Computed values

H$_6$O$_2$ICl (R3m, rhombohedral), biaxial ε$_∥$ = -3%, (0001) plane; PET-MAD-S 1.6+D3(BJ) (machine-learned potential); min. optical phonon freq. at Γ (imag. as negative): 67.21 1/cm
K$_2$PtS$_2$ (Immm, orthorhombic), ε$_{biax}$ = +3% in the (010) plane, all other strains zero; PBEsol; min. optical phonon freq. at Γ (imag. as negative): 76.34 1/cm; orientationally averaged electronic relative permittivity ε$_r$,∞: 5.591; directionally averaged long-wavelength refractive index: 2.365
WO$_2$ (tungsten dioxide) (Fm-3m, cubic), biaxial ε$_∥$ = -1%, (001) plane; r2SCAN; min. optical phonon freq. at Γ (imag. as negative): -224.0 1/cm
BaSb$_2$Al$_2$O$_7$ (R32, rhombohedral), -1.2% uniaxial strain parallel to [11-20]; PBEsol; min. optical phonon freq. at Γ (imag. as negative): 43.96 1/cm; orientationally averaged electronic relative permittivity ε$_r$,∞: 3.535; directionally averaged long-wavelength refractive index: 1.880